First-principles data

1. gaseous CFClI⁻, anion of: chlorofluoroiodomethyl radical: ωB97M-V//ωB97X-D3(BJ) spin multiplicity of the ground state 1